Task: estimate the r2SCAN result for ordered In$_{0.75}$Al$_{0.25}$Sb [Pm] (using the Ga$_{3}$AlSb$_{4}$ cell parameters) (remark: without LO-TO splitting).
Answer: highest zone-center phonon 368 cm⁻¹